Within transition-state theory on r²SCAN+rVV10 (no better than guessing on published processes), the initial uptake of bis(2,4-dimethylpentadienyl)ruthenium with no inhibitor on amorphous Si<sub>3</sub>N<sub>4</sub> with 4.3 NH<sub>2</sub>/nm² and 4.3 NH/nm² vs amorphous SiO<sub>2</sub> with 4.1 OH/nm² (under 10 Pa of precursor) (remark: this method missed its lab check on sticking probabilities; first steps on ideal surfaces, not a film's selectivity; one patch of a glass that a learned potential made; the slab has a lower form; this approach missed its lab check on selectivity; uptake on Si3N4 may be too high; uptake on SiO2 is rough) is found to have a log10 of the uptake rate ratio of Si<sub>3</sub>N<sub>4</sub> to SiO<sub>2</sub> at 150 °C of 0.0, a log10 of the uptake rate ratio of Si<sub>3</sub>N<sub>4</sub> to SiO<sub>2</sub> at 250 °C of -1.1 and a log10 of the uptake rate ratio of Si<sub>3</sub>N<sub>4</sub> to SiO<sub>2</sub> at 350 °C of -1.2.